DFT results

We ran LAK on r²SCAN geometries on an O atom (bonded to 2 In and 1 Zn at 1.91 to 2.16 Å) in amorphous InGaZnO4 (cooled at 270 K/ps) (defect-free, quenched sample 5) (remark: such values missed their lab check; a learned potential made the glass) and found that its quadrupole coupling C_Q of ¹⁷O is 1.94 MHz.